{"compound": "BaPbTi2O6", "space_group": "Pm", "system": "-1.5% biaxial strain in the (001) plane", "method": "PET-OMat-S+D3(BJ) (machine-learned potential)", "atomic volume [Å³ per atom]": 12.6}
{"compound": "Rh2InGe3", "space_group": "No. 42", "method": "AM05", "atomic volume [Å³ per atom]": 16.3}
{"compound": "HfSi5C6", "space_group": "No. 156", "method": "r2SCAN", "mh* (harmonic average over directions) [m_0]": 0.746}
{"compound": "TiCoPtRu", "space_group": "No. 47", "method": "MACE-MPA-0 (machine-learned potential)", "lowest zone-centre optic mode frequency (negative when imaginary) [cm⁻¹]": 110.0}
{"compound": "W2MoO9", "space_group": "No. 65", "system": "+1% uniaxial strain along [010]", "method": "PBEsol", "strain energy [meV per atom]": 1.486, "tension-positive uniaxial stress [GPa]": 3.493}
{"compound": "Ge4N4OS", "space_group": "No. 8", "system": "-1% uniaxial strain along [010]", "method": "SevenNet-0 (machine-learned potential)", "atomic volume [Å³ per atom]": 14.9}
{"compound": "KNbCl6", "space_group": "No. 216", "system": "+1.6% biaxial strain in the (001) plane", "method": "LDA", "remark": "without LO-TO splitting", "ω_max(Γ) [cm⁻¹]": 379}
{"compound": "NbMoO4", "space_group": "No. 65", "method": "PBE", "atomic volume [Å³ per atom]": 11.6}
{"compound": "CaLaAuSi3", "space_group": "No. 38", "system": "-2.25% biaxial strain in the (001) plane", "method": "r2SCAN", "longest La bond length in the first coordination shell [angstrom]": 3.315, "strain perpendicular to the (001) plane [%]": 1.352}
{"compound": "tetragonal ZrO2", "system": "-3% biaxial strain in the (100) plane", "method": "PBE", "computed band-gap energy [eV]": 3.84, "lab value": "unstrained ZrO2 (tetragonal, P42/nmc): band gap 5.8 eV"}
{"compound": "Ge2SbAuTe5", "space_group": "No. 156", "system": "+2% biaxial strain in the (0001) plane", "method": "r²SCAN+rVV10", "electronic DOS in a window of about ±0.2 eV centered on the Fermi energy [states/eV per atom]": 0.534}
{"compound": "BiAs5Se2Te7", "system": "2D slab, on the lattice of BiSb5Se2Te7", "method": "r2SCAN", "conduction band minimum below the vacuum level [eV]": 5.02}
{"compound": "wurtzite Si0.5Ge0.5", "method": "r2SCAN", "computed lowest direct bandgap [eV]": 0.783}
{"compound": "SrGa2HfO6", "space_group": "No. 44", "method": "PBE", "computed band-gap energy [eV]": 3.13}
{"compound": "NbWCo4", "space_group": "No. 216", "method": "AM05", "electronic DOS in a window of about ±0.2 eV centered on the Fermi energy [states/eV per atom]": 1.703, "DOS spin polarization near EF [%]": -4.59, "maximum site-projected spin moment [μB]": 0.114}
{"compound": "Fe5NiO8", "space_group": "No. 166", "system": "+1% biaxial strain in the (0001) plane", "method": "PBE", "remark": "not the ground state", "atomic volume [Å³ per atom]": 10.9}